formula, space group, case, functional, result
NaMg4Te4I, P213, -, r2SCAN+rVV10, net moment 0.00 μB per atom
AgIn3P2Te2, "P-4m2, No. 115", -, HSE06+D3, energy of formation -0.27 eV per atom
RbSeS, "P-1, No. 2", -, r2SCAN+rVV10, volume 31.9 Å³ per atom
SrHfGe2O7, "C2, No. 5", -, r2SCAN+rVV10, volume 13.6 Å³ per atom
Cu3NiO6, "P-3m1, No. 164", -, r2SCAN, energy of formation -0.63 eV per atom
LiZn5Ti12O30, Amm2, (031) surface, r2SCAN, surface energy 0.87 J/m²
K3Pd8Hg, "P3m1, No. 156", -, r2SCAN, volume 19.4 Å³ per atom
MgRhGa2, "Cmcm, No. 63", -, r2SCAN, density 7.01 g/cm³; energy above competing phases 44 meV/atom; cohesive energy 3.74 eV/atom; states at Fermi level 0.34 per eV per atom